HSE06 gives Rb2NaAl2(PO4)3 (P21/c) a calculated least direct gap of 6.65 eV and a calculated band gap with spin-orbit coupling of 6.65 eV. r2SCAN predicts that Hf3Rh2Au3 (P-62m) has a wavelength (dip in reflectance) of 500 nm and a reflectance (dip in reflectance) of 41 %. r2SCAN predicts that Al₄GaRhY (P4/mmm) has an elastic constant (C11) of 211 GPa, an elastic constant (C12) of 40.6 GPa, an elastic constant (C13) of 49.4 GPa, an elastic constant (C33) of 204 GPa, an elastic constant (C44) of 67.4 GPa and an elastic constant (C66) of 54.1 GPa. r²SCAN+U predicts that Ni₅Ba₆O₁₅ (R32) has an electron density of states mass of 6.4 m_e, an effective density of conduction states at 300 K of 4e+20 per cm³, a distance to the next conduction band of its spin of 0.00 eV, a distance to the conduction bottom of the other spin of 0.00 eV, a hole mass of 21 m_e and a hole density of states mass of 16 m_e.